Simulation summary

Compound & Symmetry & Case & Theory & Remark & Formation energy of the most stable exchange antisite pair [eV] \\
\hline
ThSi2-type yttrium disilicide & I41/amd, No. 141 & - & DFT (r2SCAN) & - & 4.32 \\
Fe2GeO5 & P-1, No. 2 & - & DFT (r2SCAN) & - & 0.33 \\
NiPt2 & I4/mmm, No. 139 & - & DFT (r2SCAN) & - & 0.46 \\
Sc2Si3 & P-1, No. 2 & - & DFT (r2SCAN) & another defect is cheaper & 2.40 \\
Ge2Te3 & P-31m, No. 162 & - & DFT (r2SCAN) & - & 0.78 \\
antiperovskite Sc3InN & Pm-3m, No. 221 & elements: metals & DFT (r2SCAN) & - & 5.57 \\
Zr3RhN & Cmcm & - & DFT (r2SCAN) & - & 3.66 \\
In6WO12 & R-3 & - & DFT (r2SCAN) & - & 1.62 \\
MnCo5Ga2 & P4/mmm & elements: metals & DFT (r2SCAN) & - & -0.02 \\
chalcopyrite magnesium germanium arsenide & - & - & r2SCAN+rVV10 & - & 1.24 \\
La2SnSe5 & Pbam, No. 55 & - & r2SCAN+rVV10 & - & 1.67 \\
FeAl6Si2 & P-62m, No. 189 & - & DFT (r2SCAN) & - & 0.64 \\
D019 Zr3Al & - & elements: metals & DFT (r2SCAN) & - & 1.30 \\
LuMn2Ge2 & I4/mmm, No. 139 & - & DFT (r2SCAN) & - & 2.25 \\
Nd5AgTe4 & I4/m, No. 87 & elements: metals & DFT (r2SCAN) & - & 0.29 \\
Sr2Rh3 & Cmce & - & DFT (r2SCAN) & another defect is cheaper & 3.75 \\
Ti3Co4Ga & P4/mmm, No. 123 & elements: metals & DFT (r2SCAN) & - & -0.40 \\
FeCo7 & Fm-3m & - & DFT (r2SCAN) & - & 0.05 \\
Sn2Te5 & C2/m, No. 12 & - & DFT (r2SCAN) & - & 0.77 \\
RuAsTe & P21/c & elements: metals & DFT (r2SCAN) & - & 0.60 \\
γ′-Ni3Ga & - & - & DFT (r2SCAN) & - & 0.88 \\
ZrTi2N & Cmmm, No. 65 & - & DFT (r2SCAN) & - & 0.66 \\
PrAlGe2 & P-3m1, No. 164 & - & DFT (r2SCAN) & - & 0.72 \\
Sr3Zn2Sb4 & C2/m, No. 12 & - & r2SCAN+rVV10 & another defect is cheaper & 2.04 \\
Mg3ZnTe4 & P-43m & - & DFT (r2SCAN) & - & -0.05 \\
Ti2Co3Pt3 & Pmmm, No. 47 & elements: metals & DFT (r2SCAN) & - & -0.06 \\
FeRh2Cd & P4/mmm, No. 123 & - & DFT (r2SCAN) & - & 1.29 \\
InSbSe & C2/m & elements: metals & r2SCAN+rVV10 & - & 1.49 \\
Cu3Au-type Ni3Pt & - & - & DFT (r2SCAN) & - & 0.29 \\
OsSbTe & P21/c, No. 14 & elements: metals & DFT (r2SCAN) & - & 0.08 \\
Ag3Hg2In3Te8 & P-4, No. 81 & - & DFT (r2SCAN) & - & 0.14 \\
NaBeAs & P63/mmc, No. 194 & - & DFT (r2SCAN) & - & 3.30 \\